compound, space group, system, functional, remark, result
LiNbO3-type SnMgO₃, -, "(112̄0)-oriented surface, 5.3 Å thick", DFT-HSE06, -, average distance from each atom to its closest neighbor 1.979 Å; vertical distance between the film's topmost and bottommost nuclei 4.556 Å; closest atom–atom distance 1.904 Å
Pt₃Te₈, R3̄, "(0001)-oriented surface, 10.8 Å thick", DFT-r2SCAN, -, average distance from each atom to its closest neighbor 2.641 Å; vertical distance between the film's topmost and bottommost nuclei 9.075 Å; closest atom–atom distance 2.590 Å
La₂SbO₂, I4/mmm, "(101)-oriented surface, 7.7 Å thick", DFT-r2SCAN, -, average distance from each atom to its closest neighbor 2.393 Å; vertical distance between the film's topmost and bottommost nuclei 6.124 Å; closest atom–atom distance 2.217 Å
Ti₃Ta₂C₅, Immm, "(010)-oriented surface, 6.5 Å thick", DFT-r2SCAN, -, average distance from each atom to its closest neighbor 2.135 Å; vertical distance between the film's topmost and bottommost nuclei 4.484 Å; closest atom–atom distance 2.058 Å
ZnNi₂Mo, -, "thin (110)-oriented layer, ~7 Å thick, outermost Mo replaced by W", DFT-PBEsol, -, average distance from each atom to its closest neighbor 2.487 Å; thickness between the outermost atoms 5.856 Å; substituent–host nearest-neighbor distance in the film 2.529 Å
VGa3, I4/mmm, "(100) surface, 9.2 Å film", DFT-r2SCAN, -, average distance from each atom to its closest neighbor 2.616 Å; vertical distance between the film's topmost and bottommost nuclei 7.613 Å; closest atom–atom distance 2.511 Å
CoCu₂Sr₂O₂S₂, I4/mmm, "(100)-oriented surface, 5.7 Å thick", DFT-PBEsol, -, average distance from each atom to its closest neighbor 2.192 Å; vertical distance between the film's topmost and bottommost nuclei 4.339 Å; closest atom–atom distance 1.857 Å
Ni₄Pt₂Co, -, "thin (100)-oriented layer, approximately 8 Å thick, indexed in the ordered unit cell, with Fe on the outermost Pt sites", DFT-PBEsol, -, average distance from each atom to its closest neighbor 2.403 Å; thickness between the outermost atoms 7.320 Å; substituent–host nearest-neighbor distance in the film 2.304 Å
TaYGe, P4/nmm, "(100)-oriented surface, 10.0 Å thick", DFT-r2SCAN, -, average distance from each atom to its closest neighbor 2.800 Å; vertical distance between the film's topmost and bottommost nuclei 8.217 Å; closest atom–atom distance 2.682 Å
CuCoO₃, R3̄, "(112̄0)-oriented surface, 9.7 Å thick", DFT-PBEsol, doubtful, average distance from each atom to its closest neighbor 1.819 Å; vertical distance between the film's topmost and bottommost nuclei 8.981 Å; closest atom–atom distance 1.684 Å
AlCuNi, I4mm, "(110)-oriented surface, 10.3 Å thick", DFT-r2SCAN, -, average distance from each atom to its closest neighbor 2.422 Å; vertical distance between the film's topmost and bottommost nuclei 8.396 Å; closest atom–atom distance 2.346 Å
Cu2In2Sb, C2/m, "(100) surface, 12.9 Å film", DFT-PBEsol, -, average distance from each atom to its closest neighbor 2.626 Å; vertical distance between the film's topmost and bottommost nuclei 11.39 Å; closest atom–atom distance 2.361 Å
PtV₃N, C2/m, "(100)-oriented surface, 4.4 Å thick", DFT-r2SCAN, -, average distance from each atom to its closest neighbor 2.068 Å; vertical distance between the film's topmost and bottommost nuclei 2.217 Å; closest atom–atom distance 1.928 Å
Ag₃Au₂, Immm, "(001)-oriented surface, 21.5 Å thick", DFT-r2SCAN, -, average distance from each atom to its closest neighbor 2.860 Å; vertical distance between the film's topmost and bottommost nuclei 20.10 Å; closest atom–atom distance 2.811 Å
SnAu₂Sr₃, P4/mmm, "(110)-oriented surface, 5.4 Å thick", DFT-PBEsol, -, average distance from each atom to its closest neighbor 3.081 Å; vertical distance between the film's topmost and bottommost nuclei 2.986 Å; closest atom–atom distance 3.022 Å
Zn₃Mg₂S₃Te₂, R3m, "(112̄0)-oriented surface, 8.2 Å thick", DFT-HSE06, -, average distance from each atom to its closest neighbor 2.380 Å; vertical distance between the film's topmost and bottommost nuclei 7.142 Å; closest atom–atom distance 2.255 Å
Rh₃V, P6₃/mmc, "(0001)-oriented surface, 8.5 Å thick", DFT-r2SCAN, -, average distance from each atom to its closest neighbor 2.522 Å; vertical distance between the film's topmost and bottommost nuclei 6.373 Å; closest atom–atom distance 2.497 Å
Ga₃Ag₃Mg, R3̄m, "(112̄0)-oriented surface, 8.3 Å thick", DFT-r2SCAN, -, average distance from each atom to its closest neighbor 2.656 Å; vertical distance between the film's topmost and bottommost nuclei 6.883 Å; closest atom–atom distance 2.593 Å
Pt2Ni, I41/amd, "(001) surface, 5.7 Å film", DFT-r2SCAN, -, average distance from each atom to its closest neighbor 2.648 Å; vertical distance between the film's topmost and bottommost nuclei 3.902 Å; closest atom–atom distance 2.623 Å
Sb₃Te₂Se₂, C2/m, "(110)-oriented surface, 12.2 Å thick", DFT-r2SCAN, -, average distance from each atom to its closest neighbor 2.768 Å; vertical distance between the film's topmost and bottommost nuclei 10.66 Å; closest atom–atom distance 2.637 Å
Au₁₀PdCu, C2/m, -, DFT-PBEsol, "doubtful: the k-mesh, or the interpolation on it, may be too coarse", average distance from each atom to its closest neighbor 2.804 Å; cell length a 7.989 Å; cell parameter along the b axis 7.946 Å; c 6.472 Å; β (conventional cell) 107.6 degrees
MoSi₂O₆, C2/c, "(001)-oriented surface, 9.7 Å thick", DFT-HSE06, -, average distance from each atom to its closest neighbor 1.636 Å; vertical distance between the film's topmost and bottommost nuclei 10.14 Å; closest atom–atom distance 1.514 Å
VGeO4, I41md, "(110) surface, 6.6 Å film", DFT-HSE06, -, average distance from each atom to its closest neighbor 1.812 Å; vertical distance between the film's topmost and bottommost nuclei 6.285 Å; closest atom–atom distance 1.753 Å
BeK₂Rb₂As₂, R3̄m, "(112̄0)-oriented surface, 5.7 Å thick", DFT-HSE06, -, average distance from each atom to its closest neighbor 2.699 Å; vertical distance between the film's topmost and bottommost nuclei 3.486 Å; closest atom–atom distance 2.071 Å
Zn₆La₂Ge₃, P6̄2m, "(101̄0)-oriented surface, 6.6 Å thick", DFT-r2SCAN, -, average distance from each atom to its closest neighbor 2.634 Å; vertical distance between the film's topmost and bottommost nuclei 5.010 Å; closest atom–atom distance 2.495 Å
CoMoP, Pnma, "(100)-oriented surface, 5.7 Å thick", DFT-r2SCAN, -, average distance from each atom to its closest neighbor 2.259 Å; vertical distance between the film's topmost and bottommost nuclei 5.498 Å; closest atom–atom distance 2.135 Å
Ca₅S₄Se, C2/m, "(110)-oriented surface, 7.6 Å thick", DFT-HSE06, -, average distance from each atom to its closest neighbor 2.655 Å; vertical distance between the film's topmost and bottommost nuclei 6.899 Å; closest atom–atom distance 2.545 Å
MgHg3SeTe3, R3m, "(11-20) surface, 11.3 Å film", DFT-r2SCAN, -, average distance from each atom to its closest neighbor 2.728 Å; vertical distance between the film's topmost and bottommost nuclei 9.817 Å; closest atom–atom distance 2.607 Å
SnZnCs₂Te₄, I4̄2m, "(100)-oriented surface, 13.5 Å thick", DFT-HSE06, -, average distance from each atom to its closest neighbor 2.976 Å; vertical distance between the film's topmost and bottommost nuclei 12.11 Å; closest atom–atom distance 2.711 Å
AlTaZrC, P6₃mc, "(101̄0)-oriented surface, 13.7 Å thick", DFT-r2SCAN, -, average distance from each atom to its closest neighbor 2.345 Å; vertical distance between the film's topmost and bottommost nuclei 12.49 Å; closest atom–atom distance 2.105 Å
AgKF₃, Pnma, "(100)-oriented surface, 12.3 Å thick", DFT-r2SCAN, -, average distance from each atom to its closest neighbor 2.191 Å; vertical distance between the film's topmost and bottommost nuclei 11.24 Å; closest atom–atom distance 2.020 Å
SnNi₂Sb, P6̄m2, "(112̄0)-oriented surface, 3.9 Å thick", DFT-r2SCAN, -, average distance from each atom to its closest neighbor 2.499 Å; vertical distance between the film's topmost and bottommost nuclei 2.825 Å; closest atom–atom distance 2.484 Å